Formula & System & Theory & Remark & Insertion energy relative to bulk Rh [eV] & Formation energy with μ_Rh set to the energy of an isolated Rh atom [eV] \\
\hline
rhodium interstitial in amorphous GeO₂ & total charge -1, E_F halfway between the band edges, sample mean over cells with the metal at each cell's lowest-energy site & r²SCAN & not checked against measurements; a learned potential made the glass & 3.51 & -1.90 \\